{"formula": "reaction Ru(C2H5)Cp(CO)2(g) + 19/3 O3(g) → Ru(s) + 7 CO2(g) + 2 CO(g) + 5 H2O(g)", "xc": "r2SCAN+rVV10//rev-vdW-DF2", "remark": "this method missed its lab check, putting depositions too far uphill", "electronic reaction energy [eV]": -48.75, "reaction free energy with each gas at 1 bar (200 °C) [eV]": -53.01, "reaction free energy with each gas at 1 bar (300 °C) [eV]": -53.93, "reaction free energy with each gas at 1 bar (400 °C) [eV]": -54.84}
{"formula": "reaction NiCp(NO)(g) + 4 SiH2I2(g) → NiSi2(s) + CpH(g) + 2 SiI4(g) + 7/2 H2(g) + NO(g)", "xc": "rev-vdW-DF2", "remark": "this method missed its lab check, putting depositions too far uphill", "electronic reaction energy [eV]": -0.40, "reaction free energy with each gas at 1 bar (200 °C) [eV]": -1.56, "reaction free energy with each gas at 1 bar (300 °C) [eV]": -1.78, "reaction free energy with each gas at 1 bar (400 °C) [eV]": -2.00}
{"formula": "reaction Ir(MeCp)(cod)(g) + 9/4 CH3OH(g) → Ir(s) + 7 C2H4(g) + 9/4 CO(g)", "case": "cod: 1,5-cyclooctadiene", "xc": "r2SCAN+rVV10//rev-vdW-DF2", "remark": "this method missed its lab check, putting depositions too far uphill", "electronic reaction energy [eV]": 5.75, "reaction free energy with each gas at 1 bar (200 °C) [eV]": 0.22, "reaction free energy with each gas at 1 bar (300 °C) [eV]": -0.81, "reaction free energy with each gas at 1 bar (400 °C) [eV]": -1.82}
{"formula": "reaction CoH(PF3)4(g) + Al(C2H5)3(g) → CoAl(s) + 4 PF3(g) + 3 C2H4(g) + 2 H2(g)", "xc": "rev-vdW-DF2", "remark": "this method missed its lab check, putting depositions too far uphill", "electronic reaction energy [eV]": 3.54, "reaction free energy with each gas at 1 bar (200 °C) [eV]": -1.87, "reaction free energy with each gas at 1 bar (300 °C) [eV]": -2.85, "reaction free energy with each gas at 1 bar (400 °C) [eV]": -3.82}
{"formula": "reaction TiBr4(g) + 7/3 Al(CH3)2Cl(g) + 7/2 H2(g) → TiAl(s) + 4/3 AlBr3(g) + 14/3 CH4(g) + 7/3 HCl(g)", "xc": "RPBE//rev-vdW-DF2", "remark": "this method missed its lab check, putting depositions too far uphill", "electronic reaction energy [eV]": -0.51, "reaction free energy with each gas at 1 bar (200 °C) [eV]": -0.55, "reaction free energy with each gas at 1 bar (300 °C) [eV]": -0.64, "reaction free energy with each gas at 1 bar (400 °C) [eV]": -0.71}
{"formula": "reaction Rh(C2H4)2(acac)(g) + 9 O2(g) → Rh(s) + 9 CO2(g) + 11/2 H2(g) + 2 H2O(g)", "case": "acac: acetylacetonate", "xc": "r2SCAN+rVV10//rev-vdW-DF2", "remark": "this method missed its lab check, putting depositions too far uphill", "electronic reaction energy [eV]": -34.94, "reaction free energy with each gas at 1 bar (200 °C) [eV]": -39.32, "reaction free energy with each gas at 1 bar (300 °C) [eV]": -40.07, "reaction free energy with each gas at 1 bar (400 °C) [eV]": -40.83}
{"formula": "reaction Ni(CH2CHCH2)2(g) + 3 AlH(CH3)2(g) → NiAl3(s) + 6 C2H2(g) + 19/2 H2(g)", "xc": "RPBE//rev-vdW-DF2", "remark": "this method missed its lab check, putting depositions too far uphill", "electronic reaction energy [eV]": 12.43, "reaction free energy with each gas at 1 bar (200 °C) [eV]": 4.34, "reaction free energy with each gas at 1 bar (300 °C) [eV]": 2.99, "reaction free energy with each gas at 1 bar (400 °C) [eV]": 1.63}
{"formula": "reaction Ni(dmap)2(g) + 1/2 Si2Cl6(g) → NiSi(s) + CH3N(CH3)CH2C(CH3)O(g) + CH3NCH2(g) + 3/2 C2H2(g) + 3 HCl(g) + H2O(g)", "case": "dmap: 1-dimethylamino-2-propoxide", "xc": "RPBE//rev-vdW-DF2", "remark": "this method missed its lab check, putting depositions too far uphill", "electronic reaction energy [eV]": 4.99, "reaction free energy with each gas at 1 bar (200 °C) [eV]": -0.53, "reaction free energy with each gas at 1 bar (300 °C) [eV]": -1.53, "reaction free energy with each gas at 1 bar (400 °C) [eV]": -2.53}
{"formula": "reaction 2 Mo3Si(s) + SiH2I2(g) → Mo5Si3(s) + MoI2(s) + H2(g)", "xc": "rev-vdW-DF2", "remark": "not checked against measurements", "electronic reaction energy [eV]": -1.28, "reaction free energy with each gas at 1 bar (200 °C) [eV]": -0.95, "reaction free energy with each gas at 1 bar (300 °C) [eV]": -0.88, "reaction free energy with each gas at 1 bar (400 °C) [eV]": -0.82}
{"formula": "the reaction 4/3 CoAl(s) + CoCp(CO)2(g) → 2/3 Al2O3(s) + 7/3 Co(s) + 23/4 C(s) + 5/4 CH4(g)", "xc": "optB88-vdW//rev-vdW-DF2", "remark": "this method missed its lab check, putting depositions too far uphill", "electronic reaction energy [eV]": -8.74, "reaction free energy with each gas at 1 bar (200 °C) [eV]": -8.26, "reaction free energy with each gas at 1 bar (300 °C) [eV]": -8.15, "reaction free energy with each gas at 1 bar (400 °C) [eV]": -8.04}
{"formula": "reaction Mo(acac)3(g) + 9 H2O(g) → Mo(s) + 15 CO(g) + 39/2 H2(g)", "case": "acac: acetylacetonate", "xc": "optB88-vdW//rev-vdW-DF2", "remark": "this method missed its lab check, putting depositions too far uphill", "electronic reaction energy [eV]": 24.63, "reaction free energy with each gas at 1 bar (200 °C) [eV]": 4.11, "reaction free energy with each gas at 1 bar (300 °C) [eV]": 0.79, "reaction free energy with each gas at 1 bar (400 °C) [eV]": -2.56}
{"formula": "reaction 2 Co(iPr-amd)2(g) + 9 Al(CH3)3(g) + 3/2 H2(g) → Co2Al9(s) + 10 CH3CHCH2(g) + 8 HCN(g) + 21 CH4(g)", "case": "iPr-amd: N,N'-diisopropylacetamidinate", "xc": "RPBE//rev-vdW-DF2", "remark": "this method missed its lab check, putting depositions too far uphill", "electronic reaction energy [eV]": -3.26, "reaction free energy with each gas at 1 bar (200 °C) [eV]": -20.86, "reaction free energy with each gas at 1 bar (300 °C) [eV]": -24.27, "reaction free energy with each gas at 1 bar (400 °C) [eV]": -27.61}